Simulation summary

When HBr on hydroxylated α-Al₂O₃(1-102) (4.1 terminal OH, 4.1 bridging OH per nm²) (associative (non-dissociative) adsorption at 0.82 nm⁻²) is calculated with r2SCAN+rVV10 (remark: at best metastable, as a reacted form is lower in r2SCAN+rVV10), the shortest adsorbate–surface Br–Al distance is 2.83 Å and the maximum change in Br–H bond length upon adsorption is 0.013 Å.